DFT results

Q: What does PBEsol + Landauer transport give for Ti segregated to the Σ11 (332)[1-10] symmetric tilt GB in face-centred cubic Cu (substitutional solute on the Cu site, 3.34 atoms nm⁻²) (remark: the same calculation in r2SCAN missed its lab check on pure metals' clean boundaries; may not be converged)?
A: The increase in resistance-area product over the clean boundary is 0.235 fΩ m², the specific resistance is 0.416 fΩ m², the mean electron reflection probability is 31.9 % and the G/A (Landauer) is 0.7650 ×10¹⁵ S/m².